First-principles data

Formula & Space group & Case & Method & Calculated band gap [eV] & measured \\
\hline
Hf2Ni2AlSb & I-42d & (1 0 0)-oriented surface, film 10.5 angstroms in thickness & HISS+SOC & 0.2 & - \\
TaRh & P4/mmm & (1 0 1)-oriented surface, film 18.2 angstroms in thickness & HSE & 0.0 & bulk TaRh (phase not stated): band gap = 0 eV (a metal, no gap) \\
Ag2BiSbF8 & I4/mmm & - & LDA & 1.7 & - \\
K4ZnSb2 & R-3m & (11-20)-oriented surface, film 14.8 angstroms in thickness & GGA-PBEsol & 0.6 & - \\
Y5InTe4 & - & slab model of the (001) surface, ~9 Å thick, indexed on the ordered crystal's axes & HISS & 0.0 & - \\
SrCuSb & P63/mmc & (11-20)-oriented surface, film 4.5 angstroms in thickness & HSE & 1.7 & - \\
ordered TlTa0.5Nb0.5OBr4 & P1 & - & HSE & 1.9 & - \\
Ti2BN & Cmcm & (0 0 1)-oriented surface, film 7.5 angstroms in thickness & GGA-PBEsol & 0.0 & - \\